When Cs2CaCu2Cl6 (#12) is calculated with r2SCAN+rVV10, the principal component of the electric field gradient at the cesium site is 1.69 ×10²¹ V/m², the EFG asymmetry parameter η at the Cs site is 0.16, the size of the Cs NMR quadrupolar coupling CQ is 0.140 MHz, the highest Cs NQR frequency is 0.030 MHz, the principal component of the electric field gradient at the calcium site is 0.49 ×10²¹ V/m² and the EFG asymmetry parameter η at the Ca site is 0.73. We ran r²SCAN on CoFeRh4S8 (#216) and found that its distance to the convex hull is 0.0 meV atom⁻¹, its crystal binding energy relative to isolated atoms is 4.52 eV/atom and its density is 5.43 g/cm³. When Ti3MoPd2 (#65) is calculated with r²SCAN, the average QTAIM charge of Ti is 1.32 e, the average QTAIM charge of Mo is -1.08 e and the average QTAIM charge of Pd is -1.43 e. We ran r²SCAN on TlMnCrSe3 (#11) and found that its mean atomic volume is 24.5 Å³/atom. When Sr2Au6Ga3 (#167) is calculated with r²SCAN, the plasma energy is 3.37 eV, the rms electron group velocity at EF is 6.03 ×10⁵ m/s, the ρ·λ is 28.3 ×10⁻¹⁶ Ω m², the smallest principal plasma frequency is 3.08 eV, the maximum plasma frequency is 3.51 eV and the product of resistivity and electron mean free path along the most favourable axis is 26.3 ×10⁻¹⁶ Ω m². When C22H24O6S2 (#2) is calculated with r2SCAN+rVV10, the hole effective mass at 12° from [110] is 2.1 mₑ, the hole mass 14° off the c-axis is 7.1 mₑ and the hole effective mass at 16° from [1−10] is 19 mₑ. We ran r²SCAN on Ba2Ni3Ge2 (#51) and found that its computed energy band gap is 0.00 eV. We ran r²SCAN on Hf4IrCu (#65) and found that its volume-specific absorption cross-section σ_abs/V of a small sphere in H₂O (400–700 nm) is 14 μm²/μm³ and its volume-specific absorption cross-section σ_abs/V of a small sphere in H₂O (700–1350 nm) is 4.7 μm²/μm³.